Computed values

Task: estimate the PBEsol result for Cs₂SiF₆ (space group Fm3̄m).
Answer: mean electron effective mass 0.50 electron masses

Task: estimate the PET-OMAD-S (machine-learned potential) result for Bi2O2S (space group P-3m1).
Answer: shear modulus (Hill average) 40.90 GPa, Young's modulus (Hill average) 108.3 GPa, elastic constant C11 145.5 GPa, elastic constant C12 80.38 GPa, elastic constant C13 79.45 GPa and elastic constant C33 150.3 GPa